formula; symmetry; case; method; remark; result; measured
Au₃In; Pmmn, No. 59; -; GGA-PBE; -; density of states N(E) averaged over approximately EF ± 0.2 eV 0.312 states/eV per atom; -
LaLuO3; P-3m1; at 3 GPa; PBE0@PBE; -; computed energy band gap 6.2 eV; LaLuO3 (perovskite, Pnma) at ambient pressure: optical gap = 5.6 eV
CuZnFe4O8; R3m; -; PBE+U; -; computed gap between occupied and unoccupied bands at the sampled k-points (may overestimate the band gap, reported as 0 below 0.1 eV) 0.00 eV; -
ordered Mg₀.₅Cd₀.₅Te; P4/mmm, No. 123; -; r²SCAN; without LO-TO splitting; top zone-centre optical mode 140 cm⁻¹; -
W₂PtNi; Pmmm, No. 47; +1% biaxial strain in the (001) plane; EAM (force field); -; mean atomic volume 15 Å^3/atom; -
ilmenite-type zinc metagermanate; -; at 4.5 GPa; GLLB-SC; -; electron band mass 0.28 m0; -
FeC₂N₂S₂; P-1, No. 2; -1.6% biaxial strain in the (001) plane; rVV10; -; net magnetization 0.0 μB per atom; -
Sc₃B₅N₈; Pmm2, No. 25; -; rev-vdW-DF2; -; "mass density 3.150 g/cm^3; nearest-neighbor distance averaged over all atoms 1.554 angstrom; lattice parameter a 5.152 angstrom; unit-cell edge length b 5.423 angstrom; lattice constant c 5.680 angstrom; average distance from the Sc site to its 3 nearest neighbors 2.030 angstrom"; -
Li₇VO₆; R3, No. 146; -; GGA-PBEsol; -; formation energy -2.1 eV/atom; -
TiZn; Pm-3m, No. 221; on the lattice of MnZn; GGA-PBE; -; "nearest-neighbor distance averaged over all atoms 2.617 angstrom; average distance from the Ti site to its 8 nearest neighbors 2.617 angstrom"; -
Ag₃NbS₄; P-43m, No. 215; -; MACE-MPA-0 (machine-learned potential); -; mean atomic volume 29 Å^3/atom; -
TiMo2ReTe8; Pmm2; -; rev-vdW-DF2; -; formation energy -0.3 eV/atom; -
NaAlTe2; I4/mcm; -1.5% biaxial strain in the (001) plane, other dimensions held; HSE06@PBE; -; computed energy band gap 1.9 eV; -
fcc niobium; -; -; GGA-PBE; -; "density of states N(E) averaged over approximately EF ± 0.2 eV 1.498 states/eV per atom; average Fermi velocity 5.086 10⁵ m/s"; -
ordered Ta₀.₅Nb₀.₅P; P3m1, No. 156; -; GGA-PBE; -; density of states N(E) averaged over approximately EF ± 0.4 eV 0.586 states/eV per atom; -
Ba2FeNbO6; I4/mmm; -; WC; -; "largest on-site spin moment 3.877 Bohr magnetons; ΔE relative to the P4/mmm ordered structure (33% unlike pairs) -11.28 meV per atom"; -